Within MACE-MPA-0+D3(BJ) (machine-learned potential), tetragonal lead bismuth niobate is found to have a formation enthalpy of -2.11 eV atom⁻¹.

Within PBE, Cs2BiSbO4 (C2, no. 5) is found to have a formation enthalpy of -1.41 eV atom⁻¹.

Y2BiTaO7 (Imma, no. 74) was studied in PBE, where its formation enthalpy equals -2.80 eV atom⁻¹.

Within r²SCAN, ordered GaP0.5As0.5 (Cm, no. 8) (remark: doubtful: it includes the strain energy of another functional's geometry) is found to have a formation enthalpy of -0.48 eV atom⁻¹.

Within PET-OMat-S (machine-learned potential), CsCl-type cobalt monosilicide (Pm-3m, no. 221) is found to have a formation enthalpy of -0.41 eV atom⁻¹. In experiments on CoSi (P213), the formation enthalpy is -100.4 kJ/mol (298 K).

Within PBEsol, ordered Si0.375Ge0.625 (P3m1, no. 156) is found to have a formation enthalpy of 0.02 eV atom⁻¹.

Within PET-OMat-S (machine-learned potential), HfNbSi4 (Amm2, no. 38) is found to have a formation enthalpy of -0.48 eV atom⁻¹.

δ-gallium selenide (P6_3mc, no. 186) was studied in PBE+D3 (remark: doubtful: it includes the strain energy of another functional's geometry), where its formation enthalpy equals -0.60 eV atom⁻¹. In experiments on GaSe (phase not stated), the formation enthalpy is -35 kcal/mol (298 K, combustion calorimetry).

B2NP (P-6m2, no. 187) was studied in LDA, where its formation enthalpy equals 0.06 eV atom⁻¹.

ordered Cd0.5Zn0.5WO4 (P2, no. 3) was studied in PBEsol, where its formation enthalpy equals -1.93 eV atom⁻¹.

GeSi3O8 (Imm2) was studied in PW91 (remark: doubtful: it includes the strain energy of another functional's geometry), where its formation enthalpy equals -2.39 eV atom⁻¹.

Pb4Sb2S5Te2 (R-3m, no. 166) was studied in LDA, where its formation enthalpy equals -0.57 eV atom⁻¹.

ordered NiGe0.625Si0.375 (Pm, no. 6) was studied in LDA (remark: doubtful: it includes the strain energy of another functional's geometry), where its formation enthalpy equals -0.35 eV atom⁻¹.

Within PBE+D3(BJ), AgGaS2 (P3m1) is found to have a formation enthalpy of -0.17 eV atom⁻¹. Experiment gives AgGaS2 (I-42d) a formation enthalpy of -302.8 kJ/mol (298 K, EMF).

Within PBE+D3(BJ), MgIn2SiO6 (P-6m2) is found to have a formation enthalpy of -1.98 eV atom⁻¹.

Within r²SCAN, Cu5Al3 (P-6m2, no. 187) (remark: doubtful: it includes the strain energy of another functional's geometry) is found to have a formation enthalpy of -0.14 eV atom⁻¹.

Within PBE, ZnTlInO4 (R3m) is found to have a formation enthalpy of -1.13 eV atom⁻¹.

Li6MgI8 (Fm-3m, no. 225) was studied in PET-MAD-S 1.6 (machine-learned potential), where its formation enthalpy equals -1.49 eV atom⁻¹.

Within PBE, Tb3MnNi3 (P21/m) is found to have a formation enthalpy of -0.33 eV atom⁻¹.

Cs2Sr8Si3S5 (Fmm2, no. 42) was studied in MACE-MPA-0 (machine-learned potential), where its formation enthalpy equals -0.96 eV atom⁻¹.

Within SevenNet-l3i5 (machine-learned potential), ZnO (F-43m) is found to have a formation enthalpy of -1.43 eV atom⁻¹. In the lab, ZnO (hexagonal, P63mc) shows a formation enthalpy of -350.5 kJ/mol, or -1.816 eV/atom (298 K).

Within SCAN, MoSSe (P3m1, no. 156) (remark: doubtful: it includes the strain energy of another functional's geometry) is found to have a formation enthalpy of -0.80 eV atom⁻¹.

Sr3SiS (P3m1) was studied in LDA (remark: doubtful: it includes the strain energy of another functional's geometry), where its formation enthalpy equals -0.80 eV atom⁻¹.

Within PBEsol, TiTa2NbC4 (Cm, no. 8) is found to have a formation enthalpy of -0.76 eV atom⁻¹.